Computed values

DFT-PBEsol run on CdZnW2O8 in P2 finished: length of lattice vector a = 4.834 Å, unit-cell edge length b = 5.837 Å, c-axis lattice parameter = 4.992 Å, mass density = 7.939 g/cm^3, average nearest-neighbor distance ⟨dNN⟩ = 1.892 Å, β angle of the conventional unit cell = 91.01 degrees
DFT-PBE run on RbCs3Cl4 in Cmmm, -1% [010] uniaxial strain finished: length of lattice vector a = 8.314 Å, unit-cell edge length b = 16.43 Å, c-axis lattice parameter = 4.153 Å, mass density = 3.665 g/cm^3, average nearest-neighbor distance ⟨dNN⟩ = 3.549 Å, min. Cl–1NN distance = 3.529 Å
PBE+U run on MnScCsF6 in Imma finished: length of lattice vector a = 7.700 Å, unit-cell edge length b = 7.833 Å, c-axis lattice parameter = 11.05 Å
DFT-PBEsol run on GeSi3O8 in Immm, +3% (010) biaxial strain finished: length of lattice vector a = 5.627 Å, unit-cell edge length b = 5.934 Å, c-axis lattice parameter = 6.221 Å, mass density = 4.555 g/cm^3, average nearest-neighbor distance ⟨dNN⟩ = 1.807 Å, min. Si–1NN distance = 1.778 Å
DFT-r2SCAN run on Al3In3AsSb5 in Pmm2, +1% (001) biaxial strain finished: length of lattice vector a = 4.479 Å, unit-cell edge length b = 4.496 Å, c-axis lattice parameter = 18.64 Å, mass density = 4.907 g/cm^3, average nearest-neighbor distance ⟨dNN⟩ = 2.689 Å, min. Sb–1NN distance = 2.683 Å
DFT-PBEsol run on Fe2P-type Pt2Ge in P-62m finished: length of lattice vector a = 6.779 Å, c-axis lattice parameter = 3.440 Å, mass density = 16.84 g/cm^3, average nearest-neighbor distance ⟨dNN⟩ = 2.491 Å, min. Pt–1NN distance = 2.440 Å, distance from Pt to its farthest first-shell neighbor = 2.878 Å; vs experimental value: a = 6.67, c = 3.52 Å (C22)
DFT-PBEsol run on RhB in P63/mmc finished: length of lattice vector a = 3.359 Å, c-axis lattice parameter = 4.080 Å, mass density = 9.474 g/cm^3, average nearest-neighbor distance ⟨dNN⟩ = 2.115 Å; vs experimental value: a = 3.309, c = 4.224 Å (hexagonal)
DFT-PBE run on MgZn5O6 in P3m1, +1% biaxial strain in the (0001) plane finished: length of lattice vector a = 3.324 Å, c-axis lattice parameter = 15.67 Å, mass density = 4.952 g/cm^3, average nearest-neighbor distance ⟨dNN⟩ = 2.008 Å, min. Mg–1NN distance = 1.996 Å, distance from Mg to its farthest first-shell neighbor = 2.003 Å